Computed values

## hydrolytic cleavage in water of the silicon–bromine bond on a halogen-etched silicon surface modeled as a SiH2(SiH3)–Br cluster, +3 explicit H2O, pure H2O, associative
ωB97M-V/SMD//B3LYP-D4 results
remark: this method missed its lab check; no saddle was found, so a constrained structure stands in for it
free energy of the Si–O bond-forming transition state TS1 relative to the isolated reactants at 25 °C: 24.5 kJ mol⁻¹

## amorphous InGaZnO4 (cooled at 3 K/ps), O atom (bonded to 3 In and 1 Zn at 2.05 to 2.15 Å), defect-free, quenched sample 8
r2SCAN with semicore states results
remark: such values missed their lab check; a learned potential made the glass
electric quadrupole coupling constant C_Q of the O-17 nucleus: -2.70 MHz

## acac-covered Ir(211), 1.09 nm² cell, acac: acetylacetonate
optB88-vdW//rev-vdW-DF2 results
remark: not checked against measurements
coverage-dependent average formation energy per adsorbate, θ = 0.9 nm⁻², relative to CH4, H2O and H2 in the gas phase: 3.10 eV
coverage-dependent average formation energy per adsorbate, θ = 1.8 nm⁻², relative to CH4, H2O and H2 in the gas phase: 3.13 eV
coverage-dependent average formation energy per adsorbate, θ = 2.7 nm⁻², relative to CH4, H2O and H2 in the gas phase: 3.44 eV
coverage-dependent average formation energy per adsorbate, θ = 3.7 nm⁻², relative to CH4, H2O and H2 in the gas phase: 4.01 eV

## gas-phase dissociation SiEt(NMe2)3 → Si(NMe2)3 + C2H5
B2GP-PLYP-D3(BJ)//ωB97X-D3(BJ) results
remark: not checked against measurements
BDE(0 K): 3.67 eV

## HfCp2Cl2 adsorbed on hydroxylated monoclinic HfO2(-111), with 2.3 terminal OH and 2.3 bridging OH per nm², not dissociated, surface concentration 0.76E14 cm-2
ωB97M-V//r2SCAN+rVV10 results
remark: not checked against measurements
adsorption energy (negative if bound): -1.77 eV

## Si–N bond cleavage by aqueous H2PO4⁻ in the silicon nitride cluster model Si(OH)3-NHSiH3, 3 added explicit waters, c(etchant) = 1 mol/L, along the associative path
ωB97M-V/C-PCM//B3LYP-D4 results
remark: this method missed its lab check
Gibbs free energy of the reactant complex relative to the separated reactants at 25 °C: -3.6 kJ mol⁻¹
free energy of TS1 (Si–O formation with H transfer) relative to the isolated reactants at 25 °C: 59.7 kJ mol⁻¹
Gibbs free energy of the intermediate (adduct) relative to the separated reactants at 25 °C: 0.5 kJ mol⁻¹
ΔG‡(TS2) with respect to the separated reactants for Si–N bond scission at 25 °C: -0.2 kJ mol⁻¹
relative Gibbs energy of the post-reaction complex (25 °C, separated reactants as zero): -30.3 kJ mol⁻¹

## halite-structured AlN with a cation-site Zn occupancy of 18.8% and compensating nitrogen vacancies making up 6.25% of the N sublattice, cell and ions relaxed to zero stress, single Al39Zn9N45 SQS cell
r2SCAN+rVV10 results
mean q_B(Al): 2.53 e
mean q_B(Zn): 1.14 e
mean q_B(N): -2.42 e

## clean TiN(100), methanethiol adsorbed, lateral cell area: 1.16 nm²
optB88-vdW//r2SCAN+rVV10 results
remark: not checked against measurements
molecular E_ads, negative for exothermic adsorption: -0.78 eV

## α-cristobalite SiO2(101) with 4.9 single silanols per nm², reaction aniline → NHPh* + H* (by N-H scission, opening one of the surface's Si-O bonds), 1.63 nm² cell
optB88-vdW//r2SCAN+rVV10 results
remark: r2SCAN+rVV10 missed its lab check on barriers
energy barrier with respect to the adsorbed state: 2.13 eV
TS energy relative to separated reactants: 1.19 eV

## outward migration of B at the Si-terminated (111) face of C54-phase TiSi2, axes a < b < c, 1.5 B atoms/nm², from its most stable site 2.15 to 4.3 Å deep to that up to 2.15 Å deep
BEEF-vdW on rescaled rev-vdW-DF2 geometries results
remark: not checked against measurements; the clean surface is partly reconstructed
overall ΔE‡ (no ZPE correction): 1.08 eV

## wurtzite zinc monoxide (space group P63mc, hexagonal), lithium dopant on a zinc site, global-minimum configuration found for each charge state
DD-r2SCAN results
remark: not checked against measurements
relaxation volume for q = -1, E_F at the VBM: -3.6 Å^3
charge-state -1 relaxation volume, Fermi level pinned to the conduction band edge: -6.0 Å^3
strain derivative of the defect formation energy, dE_f/dε, for biaxial tension in the (001) plane, q = -1, E_F at the VBM: 41 meV/%
strain derivative of the defect formation energy under uniaxial tension along [100], charge state -1, Fermi level at the VBM: 11 meV/%

## pristine W(110), surface W atom (bonded to 10 W, and to N of the adsorbate; level with the adsorbate-free surface's top heavy atom) beside the adsorbed product of the step aniline → NHPh* + H* (aniline dissociates at a bond to H), areal coverage of 0.88 per square nanometer
RPBE ΔSCF on r2SCAN+rVV10 geometries results
remark: its lab check passed, but had no case like this; the product may have lower forms
W 4f7/2 binding energy (referenced to the Fermi level, calibrated to one measured line): 31.36 eV
ΔBE(W 4f7/2) vs. the substrate peak: -0.03 eV

## gas-phase reaction TiEtCl3 → TiEtCl2 + Cl
a collision-limit estimate on CCSD(T)//PBE0-D3(BJ) results
remark: not checked against measurements
log10 of the upper limit to the high-pressure-limit rate constant (s⁻¹) at 200 °C: -28.6
log10 of the upper limit to the high-pressure-limit rate constant (s⁻¹) at 300 °C: -20.6
log10 of the upper limit to the high-pressure-limit rate constant (s⁻¹) at 400 °C: -15.0

## TiFe (space group Pm-3m), r2SCAN structure
PBEsol + Boltzmann transport with a constant mean free path results
remark: the same calculation in r2SCAN missed its lab check
ordinary R_H at 295 K (low-field limit, negative if electron-like): 2.79 ×10⁻¹⁰ m³/C

## amorphous In-Ga-Zn oxide (In:Ga:Zn = 2:3:1), Ga atom (bonded to 5 O; 3.43 Å from the defect) at an O vacancy (charge +2; the missing O was bonded to 1 In and 2 Ga; nearest metals Ga at 2.2 Å, In at 2.3 Å, Ga at 2.4 Å, Ga at 3.4 Å and Zn at 3.5 Å)
DFT (r2SCAN) results
remark: such values missed their lab check; a learned potential made the glass
nuclear quadrupole coupling constant C_Q of ⁷¹Ga: -18.5 MHz
η_Q: 0.34

## amorphous Ga-Zn oxide (Ga:Zn = 1:1), Zn atom (neighbours O at 1.95, 2.05 and 2.15 Å; H at 1.56 Å; nearest metal Ga at 3.05 Å; 1.56 Å from the defect) at an O vacancy holding two H (charge 0; as two H on metals; the missing O was bonded to 2 Ga and 2 Zn; nearest metals Ga at 1.9 Å, Zn at 2.3 Å, Zn at 2.7 Å, Zn at 3.0 Å and Ga at 3.0 Å)
HSE06 on r2SCAN geometries results
remark: such values missed their lab check; a learned potential made the glass
⁶⁷Zn quadrupolar coupling constant C_Q: 31.5 MHz
η_Q: 0.79